Formula; Symmetry; System; Method; Calculated bandgap [eV]
HfOZr; P3m1, #156; sheared by +3.6% between the [0001] and [1-100] axes; DFT (PBEsol); 0.00
InAlSb2; R3m; -; DFT (PBEsol); 0.33
As2CdCsK2Rb; R3m, #160; -; TPSS; 0.78
Fe2NiPt5; I4/mmm, #139; -; r²SCAN+rVV10; 0.00
F2SSr2; I4/mmm, #139; -; hybrid DFT (HSE06); 4.67
O6PbSnTi2; I4mm, #107; -; hybrid DFT (HSE06); 2.28
GaInLu; P-6m2, #187; -; hybrid DFT (HSE06); 0.00
TiMoRuPt; Pmmm; -; hybrid DFT (HSE06); 0.00